a single Al adatom at an A step (with a square microfacet) of Pd(111) was studied in r²SCAN+rVV10 (remark: this method missed its lab check on barriers; the adatom is metastable, as it's lower once it enters or rearranges the surface; the slab's magnetism may be an artefact), where its upper-terrace surface diffusion activation energy, hop mechanism equals 0.167 eV, its hop barrier for an adatom attached at the step's foot, moving along the step equals 0.592 eV, its step-edge crossing barrier for a downward hop, referenced to the adatom at the upper edge equals 0.609 eV, its Ehrlich–Schwoebel barrier for hopping (step-descent saddle energy minus terrace saddle energy) equals 0.559 eV, its downhill exchange barrier at the step, from the upper edge equals 0.067 eV and its Ehrlich–Schwoebel barrier for exchange (step-descent saddle energy minus terrace saddle energy) equals 0.018 eV.
Within RPBE, a single Cu adatom at an A step (with a square microfacet) of Ti(0001) (remark: the same calculation in r2SCAN+rVV10 missed its lab check on barriers) is found to have an upper-terrace surface diffusion activation energy, hop mechanism of 0.040 eV, a hop barrier for an adatom attached at the step's foot, moving along the step of 0.268 eV, a step-edge crossing barrier for a downward hop, referenced to the adatom at the upper edge of 0.585 eV, an Ehrlich–Schwoebel barrier for hopping (step-descent saddle energy minus terrace saddle energy) of 0.580 eV, a downhill exchange barrier at the step, from the upper edge of 0.458 eV and an Ehrlich–Schwoebel barrier for exchange (step-descent saddle energy minus terrace saddle energy) of 0.452 eV.
Pt/Au(100), single adatom at a close-packed step was studied in r²SCAN+rVV10 (remark: this method missed its lab check on barriers; the search for paths was incomplete; the adatom is metastable, as it's lower once it enters or rearranges the surface; a saddle lies slightly off the traced path), where its upper-terrace surface diffusion activation energy, hop mechanism equals 1.214 eV, its hop barrier for an adatom attached at the step's foot, moving along the step equals 0.679 eV, its step-edge crossing barrier for a downward hop, referenced to the adatom at the upper edge equals 1.531 eV, its Ehrlich–Schwoebel barrier for hopping (step-descent saddle energy minus terrace saddle energy) equals 0.237 eV, its downhill exchange barrier at the step, from the upper edge equals 0.297 eV and its Ehrlich–Schwoebel barrier for exchange (step-descent saddle energy minus terrace saddle energy) equals -0.997 eV.
Within RPBE, an isolated Ni adatom at the B-type step (triangular microfacet) on Mg(0001) (remark: the same calculation in r2SCAN+rVV10 missed its lab check on barriers; the adatom is metastable, as it's lower once it enters or rearranges the surface) is found to have an upper-terrace surface diffusion activation energy, hop mechanism of 0.082 eV, a hop barrier for an adatom attached at the step's foot, moving along the step of 0.265 eV, a step-edge crossing barrier for a downward hop, referenced to the adatom at the upper edge of 0.635 eV, an Ehrlich–Schwoebel barrier for hopping (step-descent saddle energy minus terrace saddle energy) of 0.494 eV, a downhill exchange barrier at the step, from the upper edge of 0.000 eV and an Ehrlich–Schwoebel barrier for exchange (step-descent saddle energy minus terrace saddle energy) of -0.140 eV.
a lone Bi adatom at a square-microfaceted A step on Pt(111) was studied in DFT (PBEsol) (remark: the same calculation in r2SCAN+rVV10 missed its lab check on barriers), where its upper-terrace surface diffusion activation energy, hop mechanism equals 0.222 eV, its hop barrier for an adatom attached at the step's foot, moving along the step equals 0.540 eV, its step-edge crossing barrier for a downward hop, referenced to the adatom at the upper edge equals 0.561 eV, its Ehrlich–Schwoebel barrier for hopping (step-descent saddle energy minus terrace saddle energy) equals 0.206 eV, its downhill exchange barrier at the step, from the upper edge equals 0.664 eV and its Ehrlich–Schwoebel barrier for exchange (step-descent saddle energy minus terrace saddle energy) equals 0.308 eV.
a lone Au adatom at a square-microfaceted A step on Re(0001) was studied in RPBE (remark: the same calculation in r2SCAN+rVV10 missed its lab check on barriers), where its upper-terrace surface diffusion activation energy, hop mechanism equals 0.161 eV, its hop barrier for an adatom attached at the step's foot, moving along the step equals 0.430 eV, its step-edge crossing barrier for a downward hop, referenced to the adatom at the upper edge equals 0.089 eV and its Ehrlich–Schwoebel barrier for hopping (step-descent saddle energy minus terrace saddle energy) equals -0.195 eV.
an isolated Sn adatom at the B-type step (triangular microfacet) on Hf(0001) was studied in RPBE (remark: the same calculation in r2SCAN+rVV10 missed its lab check on barriers), where its upper-terrace surface diffusion activation energy, hop mechanism equals 0.232 eV, its Ehrlich–Schwoebel barrier for hopping (step-descent saddle energy minus terrace saddle energy) equals 0.681 eV and its Ehrlich–Schwoebel barrier for exchange (step-descent saddle energy minus terrace saddle energy) equals -0.006 eV.
a lone Co adatom at a square-microfaceted A step on Rh(111) was studied in RPBE (remark: the same calculation in r2SCAN+rVV10 missed its lab check on barriers), where its upper-terrace surface diffusion activation energy, hop mechanism equals 0.177 eV, its hop barrier for an adatom attached at the step's foot, moving along the step equals 0.608 eV, its step-edge crossing barrier for a downward hop, referenced to the adatom at the upper edge equals 0.441 eV, its Ehrlich–Schwoebel barrier for hopping (step-descent saddle energy minus terrace saddle energy) equals 0.358 eV, its downhill exchange barrier at the step, from the upper edge equals 0.437 eV and its Ehrlich–Schwoebel barrier for exchange (step-descent saddle energy minus terrace saddle energy) equals 0.354 eV.